When a surface Ru atom (bonded to 9 Ru, and to O of the adsorbate; 1.2 Å below the adsorbate-free surface's top heavy atom) beside intact adsorbed O2 on Ru(0001)-p(2×2)-O (θ = 1/4, hcp sites) (coverage 0.99 per nm²) is calculated with PBEsol ΔSCF on r²SCAN+rVV10 geometries (remark: at best metastable, as a reacted form is lower), the Ru 3d5/2 binding energy (referenced to the Fermi level, calibrated to one measured line) is 279.83 eV and the binding energy offset of the ruthenium 3d5/2 photoemission peak from the substrate's own peak is -0.17 eV.